First-principles data

r2SCAN+rVV10 run on Cs2AgPS4 (space group I-4) finished: cell volume per atom = 29 Å^3/atom
DFT (r2SCAN) run on Ba4CaSn3 (space group I4/mcm) finished: computed band-gap energy = 0.1 eV
r2SCAN+U run on Li2MgMnF6 (space group R3) finished: incompressibility = 73 GPa
hybrid DFT (HSE06) run on NaCd3SeI5 (space group Cm) finished: net magnetization = 0.0 μ_B/atom